DFT results

Hf2ZrS2Se4, 2D form, uniaxially strained in-plane by +2.25%, normal to a shortest lattice vector
functional: DFT-PBEsol
directionally averaged hole effective mass (harmonic mean): 0.187 m0
E_strain: 4.143 meV atom⁻¹
uniaxial stress (tension positive): 1.486 N/m

TiGeSiO6 [No. 3], -1% [010] uniaxial strain
functional: DFT-PBEsol
remark: doubtful
directionally averaged hole effective mass (harmonic mean): 2.669 m0

MgLaYO4 [No. 107], keeping the MgLaScO4 lattice
functional: DFT (LDA)
directionally averaged hole effective mass (harmonic mean): 2.079 m0

SnSSe [No. 9], +1.6% [010] uniaxial strain
functional: DFT-PBEsol
remark: doubtful
directionally averaged hole effective mass (harmonic mean): 0.451 m0

In2GaAlS6 [No. 146]
functional: DFT-PBEsol
remark: doubtful
directionally averaged hole effective mass (harmonic mean): 0.657 m0

Y2Sc2AlInN6 [No. 10]
functional: DFT-PBEsol
remark: doubtful
directionally averaged hole effective mass (harmonic mean): 0.468 m0

CsPbCl2Br [P4/mmm], -3% uniaxial strain along [100]
functional: DFT-PBE
directionally averaged hole effective mass (harmonic mean): 0.180 m0
E_strain: 5.960 meV atom⁻¹
applied uniaxial stress (σ > 0 for tension): -1.668 GPa

SnHfO3 [No. 148], (0001) in-plane biaxial strain of +3%, no out-of-plane cell relaxation
functional: r2SCAN+rVV10
directionally averaged hole effective mass (harmonic mean): 0.597 m0
E_strain: 20.23 meV atom⁻¹
mean in-plane stress (negative in compression): 6.366 GPa

ordered AlP0.375As0.625 [No. 3], keeping the Ga8P3As5 lattice
functional: DFT-PBEsol
directionally averaged hole effective mass (harmonic mean): 0.281 m0

BaSrHf2O6 [No. 123], (110) biaxial strain, ε = -1.6%
functional: RPBE
remark: doubtful
directionally averaged hole effective mass (harmonic mean): 1.281 m0

cubic BAs [F-43m]
functional: GFN1-xTB (tight binding)
directionally averaged hole effective mass (harmonic mean): 0.203 m0

Sc4In3YN8 [No. 6], (001) biaxial strain, ε = +1.6%
functional: DFT-r2SCAN
directionally averaged hole effective mass (harmonic mean): 0.781 m0
mean in-plane stress (negative in compression): 6.673 GPa

ordered Ga0.4Al0.6As [No. 119], (001) biaxial strain, ε = -1.6%
functional: revPBE+D3(BJ)
directionally averaged hole effective mass (harmonic mean): 0.197 m0
E_strain: 4.235 meV atom⁻¹
mean in-plane stress (negative in compression): -1.934 GPa

clinoenstatite-type MgGeO3
functional: revPBE
directionally averaged hole effective mass (harmonic mean): 2.181 m0

ordered Ge0.5Si0.5O2 [No. 109]
functional: DFT-PBE
directionally averaged hole effective mass (harmonic mean): 1.321 m0

RbScTi2O6 [I-42m]
functional: DFT-PBE
directionally averaged hole effective mass (harmonic mean): 1.091 m0

Sr2HfZrO6 [No. 127], (001) biaxial strain, ε = -1.2%
functional: DFT-PBE
remark: doubtful
directionally averaged hole effective mass (harmonic mean): 2.381 m0

α-GeSe, uniaxial ε_[001] = -4.5%, ε_⊥ = 0
functional: MS2
remark: doubtful: the gap is so narrow that the bands may be inverted
directionally averaged hole effective mass (harmonic mean): 0.244 m0

ilmenite LiNbO3
functional: DFT-PBEsol
directionally averaged hole effective mass (harmonic mean): 1.798 m0

ordered Ge0.25Si0.75O2 [No. 5], -1% [010] uniaxial strain
functional: optB88-vdW
directionally averaged hole effective mass (harmonic mean): 2.417 m0
E_strain: 0.233 meV atom⁻¹
applied uniaxial stress (σ > 0 for tension): -0.470 GPa

CdZn2S3 [No. 156], (0001) biaxial strain, ε = +1.6%
functional: DFT-PBEsol
directionally averaged hole effective mass (harmonic mean): 0.437 m0
E_strain: 3.783 meV atom⁻¹
mean in-plane stress (negative in compression): 1.948 GPa

NaLiMg2F6 [No. 38]
functional: DFT-r2SCAN
directionally averaged hole effective mass (harmonic mean): 2.307 m0

CaMg2Sb2 [No. 164]
functional: PBEsol+D3(BJ)-ATM
directionally averaged hole effective mass (harmonic mean): 0.208 m0
modulus of rigidity (Hill average): 30.06 GPa
VRH Young's modulus: 74.28 GPa
elastic tensor component C11: 89.85 GPa
elastic tensor component C12: 32.63 GPa

ordered ZnS0.75Te0.25 [No. 8]
functional: revPBE
remark: doubtful
directionally averaged hole effective mass (harmonic mean): 0.338 m0